| Compound | Symmetry | Method | Result |
|---|---|---|---|
| Ag6Mg7Rh2Sc | I4mm | DFT-r2SCAN | crystallographic density Dx 6.373 g/cm^3; average distance from each atom to its closest neighbor 2.793 angstrom; mean nearest-neighbour (NN) distance of scandium for a coordination number of 14 3.002 angstrom; mean nearest-neighbour (NN) distance of magnesium for a coordination number of 14 3.019 angstrom |
| AgAu5Sn4Sb4 | P-1 | DFT-PBEsol | crystallographic density Dx 10.23 g/cm^3; average distance from each atom to its closest neighbor 2.740 angstrom; lattice parameter along the a axis 6.720 angstrom; lattice constant b 6.795 angstrom; c-axis lattice parameter 8.474 angstrom; mean nearest-neighbour (NN) distance of gold for a coordination number of 7 2.825 angstrom |
| Cu4PdPt5 | P2/m | DFT-PBEsol | crystallographic density Dx 16.21 g/cm^3; average distance from each atom to its closest neighbor 2.580 angstrom; lattice parameter along the a axis 4.682 angstrom; lattice constant b 2.696 angstrom; c-axis lattice parameter 10.96 angstrom; conventional unit cell angle β 98.33 degrees |
| SSc2SeTe | Cm | r2SCAN+rVV10 | crystallographic density Dx 4.405 g/cm^3; average distance from each atom to its closest neighbor 2.679 angstrom; lattice parameter along the a axis 19.23 angstrom; lattice constant b 3.870 angstrom; c-axis lattice parameter 6.703 angstrom; conventional unit cell angle β 96.59 degrees |
| Ag4Ge8HfNb3 | I4mm | DFT-r2SCAN | crystallographic density Dx 8.956 g/cm^3; average distance from each atom to its closest neighbor 2.708 angstrom; lattice parameter along the a axis 5.329 angstrom; c-axis lattice parameter 19.19 angstrom; mean nearest-neighbour (NN) distance of hafnium for a coordination number of 12 2.961 angstrom; mean nearest-neighbour (NN) distance of niobium for a coordination number of 12 2.960 angstrom |
| ordered Zn0.6Hg0.4Se0.4Te0.6 | Cm | DFT-HSE06 | crystallographic density Dx 6.514 g/cm^3; average distance from each atom to its closest neighbor 2.585 angstrom; lattice parameter along the a axis 14.37 angstrom; lattice constant b 4.353 angstrom; c-axis lattice parameter 10.61 angstrom; conventional unit cell angle β 119.1 degrees |
| Hf5MgNi6 | Immm | DFT-r2SCAN | crystallographic density Dx 11.28 g/cm^3; average distance from each atom to its closest neighbor 2.645 angstrom; lattice parameter along the a axis 4.430 angstrom; lattice constant b 6.334 angstrom; c-axis lattice parameter 13.31 angstrom; mean nearest-neighbour (NN) distance of hafnium for a coordination number of 8 2.701 angstrom |
| ordered Mo0.75W0.25Pt | Fmm2 | DFT-r2SCAN | crystallographic density Dx 17.09 g/cm^3; average distance from each atom to its closest neighbor 2.735 angstrom; lattice parameter along the a axis 5.471 angstrom; lattice constant b 8.966 angstrom; c-axis lattice parameter 9.919 angstrom; mean nearest-neighbour (NN) distance of molybdenum for a coordination number of 12 2.782 angstrom |